AlBr<sub>48</sub>Sb<sub>15</sub>(021) slab (space group Cm, No. 8) | r2SCAN+rVV10 | surface energy: 0.2 J/m2
OSc<sub>3</sub>Sn(001) slab (space group P4/mbm, No. 127) | DFT (r2SCAN) | surface energy: 1.1 J/m2
GdPdAl (space group P-62m), (20-21) surface | DFT (r2SCAN) | surface energy: 1.3 J/m2
K2ZrTe3 (space group P21/c), (12-1) surface | r2SCAN+rVV10 | surface energy: 0.3 J/m2
GaN<sub>2</sub>Ti<sub>3</sub>(10-10) slab (space group P6<sub>3</sub>/mmc, No. 194) | DFT-PBEsol | surface energy: 1.8 J/m2
La<sub>2</sub>NbO<sub>5</sub>(110) slab (space group Pnma, No. 62) | DFT (r2SCAN) | surface energy: 0.7 J/m2
ordered Hg<sub>0.2</sub>Cd<sub>0.8</sub>Te(001) slab (space group I-4m2, No. 119) | r2SCAN+rVV10 | surface energy: 0.2 J/m2
B2 OsZr(210) slab | DFT (LDA) | surface energy: 3.0 J/m2